DFT results

| crystal | system | theory | remark | quadrupole coupling C_Q of ¹⁷O [MHz] |
|---|---|---|---|---|
| amorphous In-Ga mixed oxide with a molar In-to-Ga ratio of 1:2 | O atom (bonded to 3 Ga at 1.80 to 1.98 Å), defect-free, quenched sample 4 | r2SCAN with semicore states | such values missed their lab check; a learned potential made the glass | 4.64 |